We ran DFT-PBE on WS3 in P4/nmm, tetragonal (under 4 GPa pressure) (remark: doubtful: it includes the strain energy of another functional's geometry) and found that its enthalpy relative to the P6/mmm phase is -9.93 meV/atom.
When α-Ti (under 2 GPa pressure) is calculated with DFT-PBEsol (remark: doubtful: it includes the strain energy of another functional's geometry), the enthalpy relative to the P6/mmm phase is 17.02 meV/atom.